DFT results

Cu1 H2 O8 S2 (No. 14) by r2SCAN meta-GGA -> effective density of valence states at 300 K 9.3e+19 per cm³, distance to the next valence band of its spin 0.18 eV, distance to the valence top of the other spin 0.52 eV
Ge2 La2 Se1 (No. 166) by r²SCAN+rVV10 -> colour CIELAB (L*) 75, colour CIELAB (a*) 7, colour CIELAB (b*) 15, colour CIELAB (C*) 16
Fe1 Li4 O12 Sb1 Te2 (No. 1) by HSE06 hybrid DFT -> sizes of the largest moments within atomic spheres (Fe) 4.02 μB
AgCrZrS4 (P2/m) by r2SCAN meta-GGA -> mean Bader charge (Ag) 0.54 e, mean Bader charge (Cr) 1.40 e, mean Bader charge (Zr) 2.18 e, mean Bader charge (S) -1.03 e
Ba2InTaO6 (Fm-3m) by r2SCAN meta-GGA -> gap slope with pressure 23.3 meV/GPa, calculated gap slope with log volume -3.72 eV, hydrostatic bulk modulus 160 GPa
Cu1 Rh4 Sc5 (No. 123) by r2SCAN meta-GGA -> field gradient Vzz (Cu) 0.66 ×10²¹ V/m², field gradient's asymmetry (Cu) 0.00, quadrupole coupling size (Cu) 3.50 MHz, highest NQR line (Cu) 1.75 MHz
Ba2 Nb1 O6 Ti1 (No. 225) by r²SCAN+U -> mean Bader basin volume (Ba) 20.8 Å³, mean Bader basin volume (Ti) 7.4 Å³, mean Bader basin volume (Nb) 9.4 Å³, mean Bader basin volume (O) 12.4 Å³
Au1 Mg2 Pd1 (No. 123) by r2SCAN meta-GGA -> plasma frequency 7.75 eV, rms Fermi velocity 11.2 ×10⁵ m/s, resistivity times mean free path 9.49 ×10⁻¹⁶ Ω m², lowest plasma frequency 7.75 eV, highest plasma frequency 7.77 eV, resistivity times mean free path along best axis 9.36 ×10⁻¹⁶ Ω m²
Cr1 F4 Sr1 (No. 140) by r²SCAN+U -> shear modulus 29.8 GPa, Young's modulus 78.6 GPa, Poisson ratio 0.32, density 4.07 g/cm³, hydrostatic bulk modulus 71.3 GPa, universal anisotropy index 0.15 [lab value: Cr1 F4 Sr1 (I-4c2): density = 4.11 g/cm³ (direct density measurement)]
Co1 Hf2 Mn1 (No. 225) by r2SCAN meta-GGA -> states at the Fermi level 0.35 per eV per atom
ScFeB2 (Pnma) by r2SCAN meta-GGA -> formation energy -0.59 eV/atom
Cl4 Na1 Rh1 (No. 15) by r2SCAN meta-GGA -> r2SCAN gap without the coupling 2.04 eV